Calculated properties

[r²SCAN] the CsCl-type RhAl(110) / 7 atomic planes of Ti-terminated rock-salt TiN(111) / CsCl-type RhAl(110) junction, listed from the bottom up, matched at 6:10:6 surface cells, strained by up to 1.7%, each crystal's close-packed rows turned from the last one's by 19° then 19° (remark: an idealized interface): area-normalized net Bader charge of the bottom RhAl slab = -5.5 e/nm², net Bader charge of the TiN normalised by interface area = 11.0 e/nm², Q_Bader/A of the upper RhAl = -5.5 e/nm²